Relaxed structures from a DFT study of interstitial H near the interface of HfO2 on GaAs(110)

They can include metastable forms and reference structures, such as a clean host or a free molecule. Learned potentials proposed many of the starting structures, and made any amorphous part.

A periodic cell (As48Ga48H5Hf39O78, charge -1), relaxed in r2SCAN:
218
Lattice="11.3358 0 0 0 12.0234 0 -0.0142 0.5917 27.5038" pbc="T T T"
As 7.372 0.456 0.064
Ga 8.954 2.551 0.224
As 6.972 4.445 0.207
As 1.266 0.146 0.315
Ga 2.914 2.052 0.447
Ga 8.726 10.523 0.523
As 1.477 4.057 0.551
Ga 2.691 10.198 0.607
Ga 8.43 6.316 0.691
As 1.34 8.097 0.748
As 7.336 8.489 0.693
Ga 2.733 6.065 0.857
Ga 6.045 0.281 2.166
As 4.409 2.137 2.401
Ga 5.769 4.192 2.359
As 4.382 10.351 2.382
Ga 0.105 0.243 2.487
As 9.951 2.175 2.54
Ga 0.055 4.1 2.542
As 4.439 6.255 2.54
Ga 5.736 8.335 2.539
As 9.98 6.151 2.565
As 10.03 10.27 2.582
Ga 11.287 8.203 2.73
As 7.152 0.2 4.404
Ga 3 2.202 4.431
As 7.146 4.165 4.431
Ga 2.955 10.276 4.421
As 1.532 0.236 4.48
Ga 8.598 2.175 4.517
As 1.563 4.214 4.463
Ga 2.954 6.232 4.516
Ga 8.53 6.18 4.518
As 7.169 8.236 4.52
Ga 8.571 10.255 4.531
As 1.542 8.241 4.564
Ga 5.745 0.188 6.395
Ga 0.102 4.21 6.432
Ga 5.741 4.195 6.443
Ga 0.088 0.217 6.484
As 4.337 2.19 6.48
As 10.006 2.216 6.502
As 4.353 6.216 6.526
As 9.993 6.205 6.482
Ga 0.081 8.216 6.534
Ga 5.75 8.229 6.502
As 4.319 10.218 6.461
As 10.015 10.226 6.514
As 1.517 4.21 8.417
As 7.165 12.202 8.397
As 1.469 0.194 8.517
Ga 2.898 2.183 8.47
Ga 8.563 2.201 8.458
As 7.136 4.197 8.464
Ga 2.923 6.212 8.521
Ga 8.561 6.2 8.471
As 1.494 8.197 8.53
As 7.158 8.221 8.5
Ga 2.887 10.221 8.46
Ga 8.599 10.209 8.514
As 10.019 2.213 10.419
Ga 0.103 4.21 10.383
Ga 5.665 4.191 10.44
Ga 5.714 12.198 10.357
As 4.28 2.164 10.488
As 9.967 6.178 10.469
Ga 0.085 8.148 10.536
Ga 5.691 8.24 10.467
As 4.244 10.22 10.482
As 10.035 10.17 10.525
As 4.3 6.221 10.553
Ga 0.063 12.213 10.553
As 7.299 12.191 12.234
Ga 8.514 2.285 12.306
As 1.555 4.174 12.34
As 7.051 4.2 12.44
Ga 8.412 6.216 12.367
As 7.056 8.233 12.469
Ga 8.591 10.126 12.496
Ga 2.759 10.191 12.484
Ga 2.933 2.132 12.575
As 1.467 8.107 12.583
As 1.403 12.221 12.638
Ga 2.996 6.15 12.676
Ga 5.66 12.1 13.926
Ga 0.01 4.505 14.143
As 10.06 2.333 14.235
As 9.674 6.223 14.426
Ga 11.169 8.189 14.414
As 4.161 10.212 14.401
Ga 5.689 4.163 14.501
Ga 5.677 8.25 14.519
As 4.342 2.067 14.562
Ga 11.136 12.189 14.585
As 9.787 10.177 14.672
As 4.328 6.189 14.768
H 9.033 2.362 15.352
O 1.209 5.104 15.375
O 6.454 11.668 15.587
H 6.612 8.496 15.745
O 6.996 4.118 15.932
O 0.374 8.035 16.322
O 0.046 0.659 16.467
Hf 4.33 11.907 16.605
Hf 8.294 5.6 16.738
Hf 1.511 6.267 16.828
O 8.629 7.844 17.211
O 9.015 3.803 17.299
Hf 10.195 9.036 17.343
O 3.014 1.168 17.417
O 6.483 6.278 17.421
Hf 7.205 11.601 17.37
O 5.784 1.167 17.466
O 2.679 10.718 17.452
O 8.451 1.305 17.587
Hf 10.322 2.287 17.555
Hf 6.846 2.846 17.577
O 3.177 7.487 17.61
O 2.817 4.924 17.709
O 5.011 3.774 17.789
O 5.32 10.489 17.765
O 8.956 10.649 17.769
O 0.129 5.52 17.97
Hf 4.579 5.933 17.981
Hf 1.244 12.148 18.015
O 1.01 2.456 18.136
Hf 3.133 3.009 18.339
Hf 3.659 9.28 18.469
O 0.008 10.372 18.7
O 8.642 5.905 18.765
Hf 7.362 7.541 18.929
O 10.742 0.901 19.048
O 10.56 7.891 19.065
O 5.219 7.769 19.208
O 7.231 11.757 19.457
O 7.048 3.174 19.604
O 10.361 3.461 19.618
Hf 10.498 5.876 19.62
Hf 9.305 11.625 19.602
O 7.675 9.27 19.818
O 1.884 0.657 19.91
O 4.86 5.225 19.95
O 2.106 9.035 19.866
O 4.26 2.125 19.973
O 2.173 3.744 20.012
O 4.128 10.409 20.191
Hf 0.643 2.38 20.346
Hf 0.114 9.072 20.398
Hf 6.243 10.437 20.614
Hf 8.698 3.389 20.83
O 7.186 6.848 20.836
O 8.895 1.208 20.888
Hf 5.427 3.44 20.934
O 0.6 6.366 21.02
Hf 3.486 0.48 21.113
O 10.09 10.523 21.095
O 9.375 5.262 21.23
Hf 5.184 6.771 21.27
O 3.21 7.025 21.485
O 5.429 12.112 21.519
Hf 2.16 5.117 21.579
O 9.945 7.97 21.745
O 5.217 8.821 21.836
Hf 3.05 9.127 21.751
O 0.113 1.149 21.933
O 7.123 4.371 22.017
O 0.839 3.579 22.077
O 4.004 4.26 22.23
O 1.076 8.857 22.248
O 7.477 10.803 22.294
O 2.905 1.752 22.517
O 3.027 11.035 22.525
Hf 8.168 6.278 22.567
O 5.781 2.316 22.652
O 9.222 2.948 22.692
Hf 9.604 0.916 22.812
Hf 9.15 9.57 22.774
Hf 0.086 7.189 23.133
O 5.701 6.549 23.189
O 7.698 8.252 23.346
Hf 6.185 12.279 23.344
O 1.596 5.781 23.405
Hf 1.094 2.105 23.538
O 9.905 6.009 23.741
O 9.956 11.164 23.811
O 7.831 1.136 23.915
Hf 7.484 3.219 23.861
Hf 5.76 8.616 23.895
Hf 4.143 3.045 23.978
O 3.481 8.866 23.96
O 10.232 8.614 24.219
O 5.504 10.598 24.249
O 7.606 5.425 24.43
O 4.541 0.938 24.479
O 10.764 1.46 24.501
Hf 3.434 11.306 24.534
O 1.72 12.368 24.608
O 2.226 3.271 24.703
O 3.904 5.024 24.807
O 5.834 3.551 24.958
O 0.895 7.303 25.193
O 8.737 3.311 25.329
O -0.013 4.414 25.326
Hf 5.712 5.697 25.279
O 0.958 9.912 25.339
Hf 1.977 5.319 25.357
Hf 11.266 11.671 25.388
Hf 9.389 5.117 25.594
O 5.656 7.665 25.576
Hf 2.537 8.565 25.718
H -0.003 3.72 26.01
Hf 10.72 8.609 26.133
O 3.431 10.334 26.331
O 3.136 6.788 26.434
O 9.607 6.982 26.628
O 10.03 10.473 26.625
H 3.841 2.646 26.687
H 6.416 9.01 27.003

A periodic cell (As48Ga48H5Hf39O78, charge -1), relaxed in r2SCAN:
218
Lattice="11.3358 0 0 0 12.0234 0 -0.0142 0.5917 27.5038" pbc="T T T"
As 6.971 0.017 0.009
As 7.033 4.206 0.22
As 1.352 0.084 0.358
As 1.385 4.032 0.435
Ga 2.894 2.041 0.451
Ga 8.617 10.319 0.514
Ga 8.469 6.089 0.611
Ga 2.716 10.132 0.602
As 1.306 8.079 0.735
As 7.337 8.248 0.692
Ga 2.654 6.044 0.801
Ga 5.847 0.176 2.213
As 9.879 2.115 2.187
Ga 5.759 4.166 2.304
Ga 0.083 0.202 2.433
As 4.348 2.132 2.424
Ga 11.331 4.066 2.43
As 4.35 10.204 2.406
As 9.96 6.114 2.537
As 4.357 6.169 2.501
Ga 5.724 8.198 2.535
As 9.973 10.245 2.549
Ga 11.249 8.183 2.697
Ga 8.537 2.138 4.275
As 7.104 0.15 4.354
Ga 2.946 2.152 4.432
As 1.477 4.133 4.402
As 7.104 4.132 4.388
Ga 2.896 10.203 4.415
As 1.482 0.182 4.455
Ga 8.51 6.126 4.496
Ga 2.88 6.161 4.469
As 7.144 8.171 4.516
Ga 8.528 10.205 4.503
As 1.481 8.182 4.55
As 9.948 2.165 6.327
Ga 5.712 0.162 6.369
Ga 0.05 4.157 6.392
Ga 5.714 4.156 6.417
As 4.285 10.188 6.441
Ga 0.047 0.177 6.456
As 4.298 2.158 6.47
As 4.3 6.167 6.478
As 9.962 6.163 6.468
Ga 0.04 8.177 6.528
Ga 5.703 8.185 6.482
As 9.972 10.187 6.493
Ga 8.536 2.175 8.343
As 1.478 4.178 8.383
As 7.109 4.171 8.439
Ga 2.859 10.204 8.448
As 7.134 12.177 8.368
Ga 2.87 2.159 8.466
Ga 2.891 6.181 8.49
Ga 8.532 6.176 8.459
As 1.469 8.174 8.515
As 7.118 8.192 8.482
Ga 8.564 10.181 8.498
As 1.432 12.198 8.496
As 9.989 2.201 10.332
Ga 5.693 12.189 10.344
Ga 0.08 4.196 10.367
Ga 5.649 4.176 10.432
As 4.257 2.154 10.483
As 4.277 6.205 10.523
As 9.948 6.17 10.457
Ga 0.071 8.141 10.532
Ga 5.666 8.231 10.458
As 4.218 10.215 10.474
As 10.012 10.159 10.512
Ga 0.039 12.207 10.543
As 7.287 12.19 12.217
Ga 8.508 2.283 12.25
As 1.533 4.176 12.336
As 7.041 4.198 12.435
Ga 8.399 6.218 12.361
As 7.038 8.236 12.461
Ga 8.582 10.13 12.498
Ga 2.75 10.212 12.496
Ga 2.92 2.136 12.58
As 1.463 8.119 12.577
As 1.377 12.235 12.643
Ga 2.983 6.151 12.653
Ga 5.676 12.113 13.94
As 10.026 2.349 14.204
Ga -0.003 4.512 14.154
As 9.674 6.25 14.416
Ga 11.178 8.209 14.424
As 4.161 10.237 14.415
Ga 5.696 4.176 14.52
Ga 5.658 8.257 14.512
As 4.346 2.076 14.565
Ga 11.128 12.235 14.627
As 9.795 10.203 14.68
As 4.305 6.196 14.754
H 8.973 2.401 15.292
O 1.17 5.086 15.423
O 6.485 11.699 15.6
H 6.606 8.488 15.73
O 7.016 4.149 15.948
O 0.391 8.047 16.325
O 0.071 0.736 16.509
Hf 4.353 11.95 16.622
Hf 8.316 5.647 16.741
Hf 1.547 6.283 16.837
O 8.649 7.916 17.214
O 9.053 3.85 17.304
Hf 10.224 9.091 17.345
O 6.512 6.324 17.426
Hf 7.219 11.642 17.395
O 3.064 1.217 17.462
O 5.833 1.223 17.466
O 2.714 10.775 17.482
Hf 10.374 2.36 17.637
Hf 6.904 2.895 17.613
O 3.211 7.52 17.632
O 8.509 1.344 17.677
O 2.868 4.951 17.721
O 5.07 3.812 17.834
O 5.353 10.54 17.778
O 8.967 10.691 17.805
O 0.199 5.565 18.037
Hf 4.62 5.975 18.016
Hf 1.281 12.217 18.061
O 1.065 2.501 18.19
Hf 3.196 3.047 18.383
Hf 3.684 9.321 18.494
O 8.692 5.978 18.748
O 0.039 10.455 18.696
Hf 7.394 7.6 18.935
O 10.796 0.967 19.121
O 10.61 7.972 19.067
O 5.26 7.795 19.221
O 7.235 11.818 19.494
O 7.128 3.249 19.644
Hf 10.526 5.963 19.648
Hf 9.315 11.721 19.61
O 10.404 3.502 19.662
O 2.129 9.103 19.873
O 7.684 9.312 19.865
O 1.924 0.708 19.976
O 4.326 2.167 20.035
O 4.91 5.261 19.973
O 2.243 3.777 20.05
O 4.185 10.395 20.229
Hf 0.701 2.445 20.427
Hf 0.141 9.185 20.399
Hf 6.267 10.5 20.66
O 7.229 6.86 20.829
O 8.919 1.281 20.942
Hf 8.756 3.429 20.911
Hf 5.511 3.478 20.971
O 0.65 6.424 21.035
O 10.12 10.656 21.121
Hf 3.473 0.615 21.247
O 9.386 5.322 21.23
Hf 5.242 6.808 21.291
O 3.269 7.096 21.433
Hf 2.244 5.202 21.554
O 5.402 12.123 21.618
O 10.033 8.089 21.699
Hf 3.111 9.191 21.761
O 5.277 8.844 21.878
O 0.16 1.301 22.055
O 0.859 3.734 22.096
O 7.195 4.366 22.101
O 4.093 4.33 22.242
O 1.127 8.945 22.248
O 7.514 10.878 22.337
O 2.871 1.9 22.582
Hf 8.149 6.296 22.593
O 3.023 11.094 22.586
O 5.895 2.337 22.692
Hf 9.663 0.904 22.842
O 9.297 3.003 22.809
Hf 9.183 9.617 22.782
Hf 0.179 7.274 23.082
O 5.867 6.525 23.188
O 7.726 8.3 23.35
O 1.767 5.914 23.376
Hf 6.226 12.287 23.418
O 9.966 6.08 23.623
Hf 0.939 2.452 23.724
Hf 5.772 8.659 23.933
O 3.507 8.808 23.933
O 9.973 11.189 23.863
O 7.889 1.154 24.023
Hf 4.215 3.09 23.968
Hf 7.59 3.199 23.989
O 10.247 8.626 24.197
O 5.503 10.619 24.295
O 4.556 0.995 24.495
O 10.69 1.52 24.54
O 7.794 5.34 24.486
Hf 3.336 11.464 24.58
O 1.65 12.508 24.707
O 2.408 3.263 24.823
O 4.014 5.07 24.834
O 0.169 4.281 24.912
O 5.915 3.535 25
O 0.881 7.323 25.15
Hf 2.029 5.3 25.298
Hf 5.838 5.679 25.295
Hf 9.785 5.112 25.39
O 0.903 9.966 25.414
Hf 11.184 11.821 25.539
O 5.701 7.632 25.579
O 8.841 3.336 25.694
Hf 2.507 8.596 25.664
Hf 10.718 8.633 26.108
O 3.419 10.35 26.3
O 3.099 6.835 26.42
O 9.752 6.809 26.568
O 9.931 10.422 26.641
H 9.974 1.135 26.839
H 3.907 2.626 26.775
H 6.398 8.851 27.02
Ga 8.758 2.236 27.347

A periodic cell (As48Ga48H5Hf39O78, net moment 1 μB), relaxed in r2SCAN:
218
Lattice="11.3358 0 0 0 12.0234 0 -0.0142 0.5917 27.5038" pbc="T T T"
Ga 8.558 2.664 0.074
As 1.26 0.11 0.306
As 7.417 0.355 0.295
As 6.86 4.439 0.269
Ga 2.874 2.029 0.441
As 1.418 4.037 0.46
Ga 8.781 10.343 0.514
Ga 8.493 6.211 0.578
As 7.333 8.376 0.643
Ga 2.668 10.155 0.563
As 1.314 8.077 0.714
Ga 2.682 6.04 0.802
Ga 5.871 0.224 2.298
As 9.873 2.12 2.344
Ga 0.078 0.19 2.434
As 4.322 2.135 2.436
Ga 0.015 4.073 2.444
Ga 5.686 4.186 2.417
As 4.34 10.265 2.361
As 9.955 6.114 2.522
As 4.362 6.232 2.518
Ga 5.728 8.268 2.516
As 10.017 10.217 2.598
Ga 11.29 8.151 2.699
As 7.119 0.162 4.421
Ga 8.539 2.153 4.396
As 7.104 4.145 4.429
As 1.487 4.163 4.418
Ga 2.905 10.239 4.408
As 1.473 0.206 4.458
Ga 2.938 2.171 4.46
Ga 8.508 6.146 4.489
Ga 2.892 6.19 4.495
As 7.136 8.192 4.503
Ga 8.533 10.206 4.531
As 1.5 8.205 4.56
Ga 5.697 0.166 6.415
As 9.964 2.183 6.397
Ga 0.056 4.183 6.408
As 4.277 10.195 6.441
Ga 0.047 0.183 6.474
As 4.294 2.168 6.488
Ga 5.707 4.168 6.452
As 4.304 6.179 6.498
As 9.959 6.181 6.46
Ga 0.045 8.189 6.535
Ga 5.702 8.197 6.483
As 9.975 10.196 6.509
Ga 8.531 2.181 8.392
As 1.479 4.188 8.394
As 7.135 12.182 8.391
Ga 2.862 2.166 8.482
As 7.109 4.178 8.458
Ga 2.888 6.19 8.509
Ga 8.53 6.185 8.46
As 1.465 8.178 8.521
As 7.116 8.199 8.48
Ga 2.853 10.204 8.456
Ga 8.562 10.184 8.515
As 1.433 12.2 8.505
As 9.992 2.2 10.358
Ga 0.076 4.198 10.374
Ga 5.643 4.177 10.445
Ga 5.686 12.189 10.361
As 4.254 2.154 10.49
As 4.276 6.206 10.533
As 9.944 6.17 10.454
Ga 0.065 8.139 10.537
Ga 5.663 8.231 10.462
As 4.216 10.213 10.475
As 10.009 10.158 10.518
Ga 0.036 12.203 10.553
As 7.283 12.185 12.223
Ga 8.503 2.276 12.268
As 1.533 4.169 12.333
As 7.04 4.192 12.436
Ga 8.394 6.212 12.36
As 7.036 8.229 12.461
Ga 8.576 10.123 12.502
Ga 2.744 10.201 12.497
Ga 2.914 2.13 12.586
As 1.461 8.11 12.574
As 1.377 12.226 12.643
Ga 2.979 6.143 12.662
Ga 5.662 12.102 13.935
Ga -0.007 4.497 14.146
As 10.029 2.334 14.209
As 9.673 6.235 14.407
Ga 11.175 8.194 14.415
As 4.156 10.222 14.411
Ga 5.694 4.162 14.515
Ga 5.657 8.248 14.513
As 4.339 2.068 14.567
Ga 11.126 12.217 14.623
As 9.791 10.188 14.675
As 4.311 6.184 14.754
H 8.983 2.388 15.303
O 1.178 5.072 15.404
O 6.476 11.678 15.589
H 6.605 8.484 15.73
O 7.019 4.129 15.936
O 0.394 8.027 16.311
O 0.071 0.711 16.502
Hf 4.357 11.93 16.621
Hf 8.321 5.622 16.73
Hf 1.543 6.262 16.824
O 8.653 7.882 17.202
O 9.054 3.826 17.297
Hf 10.226 9.063 17.329
O 6.517 6.3 17.415
Hf 7.23 11.622 17.373
O 3.062 1.191 17.46
O 5.835 1.198 17.458
O 2.714 10.752 17.468
O 8.509 1.321 17.649
Hf 10.373 2.333 17.628
Hf 6.903 2.871 17.595
O 3.216 7.492 17.611
O 2.864 4.928 17.706
O 5.068 3.787 17.824
O 5.36 10.519 17.782
O 8.975 10.666 17.791
O 0.194 5.53 18.016
Hf 4.621 5.948 17.987
Hf 1.278 12.189 18.051
O 1.062 2.469 18.188
Hf 3.181 3.028 18.368
Hf 3.683 9.293 18.467
O 8.692 5.945 18.745
O 0.048 10.419 18.678
Hf 7.403 7.569 18.923
O 10.609 7.933 19.046
O 10.789 0.938 19.114
O 5.264 7.772 19.213
O 7.246 11.799 19.472
O 7.133 3.216 19.627
Hf 10.529 5.925 19.631
Hf 9.317 11.684 19.597
O 10.403 3.47 19.657
O 2.131 9.054 19.846
O 7.692 9.289 19.842
O 1.905 0.674 19.977
O 4.308 2.149 20.013
O 2.224 3.758 20.041
O 4.908 5.243 19.952
O 4.17 10.359 20.205
Hf 0.698 2.414 20.431
Hf 0.148 9.139 20.372
Hf 6.253 10.47 20.603
O 7.238 6.843 20.827
O 8.918 1.249 20.948
Hf 8.755 3.399 20.898
Hf 5.502 3.462 20.929
O 0.651 6.402 21.022
O 10.12 10.597 21.086
Hf 3.465 0.596 21.227
O 9.401 5.283 21.227
Hf 5.246 6.793 21.256
O 3.271 7.067 21.44
Hf 2.236 5.173 21.548
O 5.403 12.104 21.554
O 10.016 8.033 21.683
Hf 3.104 9.16 21.73
O 5.278 8.828 21.859
O 0.142 1.283 22.079
O 0.858 3.703 22.104
O 7.184 4.349 22.07
O 4.084 4.297 22.213
O 1.124 8.917 22.225
O 7.498 10.831 22.305
O 2.859 1.88 22.562
Hf 8.183 6.268 22.584
O 3.044 11.065 22.56
O 5.872 2.313 22.66
Hf 9.177 9.578 22.733
Hf 9.638 0.903 22.85
O 9.286 2.985 22.812
Hf 0.168 7.236 23.067
O 5.836 6.518 23.176
O 7.736 8.265 23.343
O 1.74 5.879 23.374
Hf 6.22 12.261 23.35
O 9.975 6.063 23.642
Hf 0.912 2.429 23.744
O 10 11.149 23.798
Hf 4.186 3.053 23.929
Hf 7.531 3.185 23.935
Hf 5.795 8.656 23.899
O 3.526 8.821 23.924
O 7.859 1.125 23.992
O 10.264 8.625 24.17
O 5.525 10.61 24.297
O 4.569 0.956 24.467
O 7.762 5.332 24.459
Hf 3.385 11.389 24.549
O 10.687 1.448 24.604
O 1.703 12.466 24.659
O 2.401 3.213 24.838
O 3.967 5.054 24.755
O 0.151 4.214 24.914
O 5.872 3.539 24.982
Hf 5.783 5.693 25.177
O 0.89 7.288 25.17
Hf 2.005 5.251 25.289
O 0.987 9.897 25.311
Hf 9.755 5.012 25.428
Hf 11.293 11.668 25.375
O 8.724 3.282 25.6
O 5.673 7.638 25.556
Hf 2.566 8.54 25.656
Hf 10.739 8.559 26.069
O 3.433 10.318 26.31
O 3.121 6.769 26.417
O 9.673 6.854 26.519
O 10.031 10.429 26.609
H 3.917 2.561 26.797
H 6.423 8.971 26.946
H 9.877 4.347 27.374

A periodic cell (As48Ga48H5Hf39O78, charge +1), relaxed in r2SCAN:
218
Lattice="11.3358 0 0 0 12.0234 0 -0.0142 0.5917 27.5038" pbc="T T T"
As 6.763 4.587 0.225
As 1.257 0.071 0.347
Ga 2.87 1.979 0.441
As 1.423 3.989 0.439
Ga 8.484 6.289 0.537
As 7.364 8.504 0.622
Ga 2.707 10.148 0.57
Ga 8.987 10.361 0.608
As 1.334 8.071 0.719
Ga 2.673 6.016 0.8
As 8.117 0.728 1.003
Ga 11.258 3.944 2.34
As 4.318 2.154 2.444
Ga 5.694 4.195 2.429
As 4.398 10.291 2.368
Ga 5.899 0.302 2.52
As 9.919 6.02 2.493
As 4.359 6.229 2.519
Ga 5.747 8.27 2.514
Ga 0.202 12.009 2.546
As 9.847 1.774 2.562
Ga 0.014 7.994 2.727
As 10.095 10.06 2.713
As 1.417 4.072 4.372
As 7.118 4.077 4.441
Ga 2.961 10.167 4.446
As 1.544 0.131 4.546
Ga 2.942 2.138 4.488
Ga 2.88 6.101 4.497
Ga 8.517 6.08 4.501
As 7.138 8.121 4.509
Ga 8.515 2.06 4.589
As 1.534 8.133 4.592
Ga 8.55 10.114 4.602
As 7.123 12.094 4.588
Ga 0.064 4.14 6.423
As 4.292 2.123 6.514
As 9.993 2.132 6.497
Ga 5.718 4.109 6.476
As 4.295 6.099 6.503
As 9.966 6.132 6.467
Ga 5.704 8.115 6.5
As 4.284 10.109 6.494
Ga 0.062 12.144 6.531
Ga 5.66 12.12 6.527
Ga 0.062 8.133 6.561
As 9.991 10.136 6.56
As 1.481 4.147 8.406
Ga 2.859 2.126 8.51
Ga 8.531 2.136 8.465
As 7.117 4.134 8.475
Ga 2.894 6.139 8.53
Ga 8.538 6.138 8.474
As 1.467 8.123 8.547
As 7.117 8.142 8.493
Ga 2.846 10.146 8.498
As 7.138 12.135 8.453
As 1.445 12.152 8.546
Ga 8.557 10.131 8.553
As 9.999 2.165 10.407
Ga 0.075 4.166 10.386
Ga 5.683 12.155 10.405
As 4.255 2.123 10.507
Ga 5.641 4.144 10.457
As 9.944 6.133 10.464
As 4.277 6.171 10.549
Ga 5.66 8.194 10.475
As 10.01 10.12 10.541
As 4.22 10.175 10.502
Ga 0.06 8.099 10.557
Ga 0.036 12.165 10.584
Ga 8.498 2.258 12.303
As 1.533 4.147 12.338
As 7.285 12.166 12.252
As 7.038 4.172 12.441
Ga 8.389 6.191 12.364
As 7.036 8.206 12.466
Ga 8.567 10.101 12.514
Ga 2.743 10.171 12.516
Ga 2.909 2.11 12.596
As 1.46 8.086 12.582
Ga 2.972 6.12 12.677
As 1.384 12.2 12.658
Ga 5.647 12.087 13.941
Ga 11.327 4.497 14.143
As 10.036 2.332 14.226
As 9.674 6.233 14.402
Ga 11.167 8.194 14.409
As 4.15 10.204 14.429
Ga 5.685 4.156 14.507
Ga 5.66 8.241 14.517
As 4.335 2.061 14.57
Ga 11.126 12.209 14.619
As 9.786 10.187 14.671
As 4.317 6.178 14.757
H 8.999 2.375 15.331
O 1.184 5.09 15.383
O 6.457 11.666 15.595
H 6.609 8.482 15.731
O 7.014 4.14 15.922
O 0.388 8.045 16.302
O 0.067 0.708 16.493
Hf 4.354 11.939 16.622
Hf 8.315 5.632 16.712
Hf 1.535 6.283 16.803
O 8.649 7.906 17.177
O 9.049 3.844 17.287
Hf 10.218 9.088 17.309
O 5.829 1.212 17.447
O 6.511 6.319 17.396
Hf 7.23 11.641 17.369
O 3.057 1.202 17.454
O 2.707 10.764 17.456
O 8.502 1.34 17.624
Hf 10.366 2.345 17.595
Hf 6.896 2.884 17.573
O 3.204 7.512 17.59
O 2.855 4.947 17.681
O 5.059 3.803 17.816
O 5.359 10.541 17.812
O 8.979 10.693 17.784
Hf 4.608 5.969 17.948
O 0.187 5.551 17.994
Hf 1.273 12.203 18.04
O 1.053 2.487 18.165
Hf 3.164 3.049 18.341
Hf 3.667 9.308 18.455
O 8.684 5.97 18.725
O 0.047 10.438 18.671
Hf 7.397 7.601 18.883
O 10.589 7.957 19.032
O 10.779 0.964 19.098
O 5.251 7.807 19.189
O 7.25 11.842 19.463
O 7.126 3.234 19.601
O 10.401 3.499 19.636
Hf 10.522 5.95 19.604
Hf 9.314 11.709 19.59
O 2.12 9.064 19.834
O 7.67 9.323 19.805
O 4.884 5.281 19.925
O 1.887 0.696 19.969
O 4.284 2.172 19.994
O 2.207 3.787 20.015
O 4.132 10.403 20.195
Hf 0.138 9.159 20.349
Hf 0.687 2.439 20.41
Hf 6.229 10.504 20.555
O 7.228 6.885 20.793
O 8.918 1.28 20.941
Hf 8.751 3.428 20.856
Hf 5.481 3.499 20.875
O 0.64 6.445 21.003
O 10.113 10.616 21.075
Hf 3.452 0.617 21.207
O 9.394 5.313 21.202
Hf 5.23 6.842 21.21
O 3.26 7.103 21.433
Hf 2.228 5.203 21.519
O 5.396 12.137 21.52
O 9.993 8.056 21.68
Hf 3.091 9.198 21.714
O 5.264 8.875 21.832
O 7.164 4.395 22.016
O 0.135 1.312 22.07
O 0.856 3.731 22.087
O 4.065 4.317 22.18
O 1.108 8.959 22.214
O 7.485 10.854 22.28
Hf 8.178 6.323 22.532
O 2.845 1.903 22.552
O 5.857 2.352 22.62
O 3.04 11.098 22.559
Hf 9.171 9.619 22.72
Hf 9.63 0.951 22.846
O 9.275 3.031 22.781
Hf 0.175 7.278 23.037
O 5.818 6.572 23.135
O 1.726 5.907 23.348
O 7.733 8.302 23.328
Hf 6.217 12.292 23.311
O 9.975 6.097 23.607
Hf 0.922 2.45 23.718
Hf 7.484 3.244 23.834
O 9.996 11.187 23.794
Hf 4.174 3.081 23.892
Hf 5.795 8.702 23.862
O 3.518 8.863 23.912
O 7.839 1.179 23.963
O 10.259 8.655 24.166
O 5.527 10.651 24.286
O 4.572 0.986 24.442
O 7.741 5.39 24.402
Hf 3.4 11.407 24.542
O 10.698 1.482 24.598
O 3.95 5.093 24.697
O 1.716 12.487 24.669
O 2.402 3.236 24.832
O 5.861 3.588 24.949
O 0.145 4.249 24.892
Hf 5.756 5.751 25.111
O 0.899 7.31 25.156
Hf 9.757 5.074 25.343
Hf 2.001 5.274 25.257
O 1.005 9.908 25.315
Hf 11.309 11.695 25.354
O 8.7 3.344 25.486
O 5.636 7.692 25.524
Hf 2.595 8.549 25.651
Hf 10.768 8.579 26.047
O 3.45 10.326 26.313
O 3.109 6.756 26.417
O 9.697 6.852 26.504
O 10.074 10.46 26.619
H 3.908 2.491 26.796
H 6.483 9.129 26.901
Ga 8.365 3.42 27.335
H 9.796 4.249 27.434
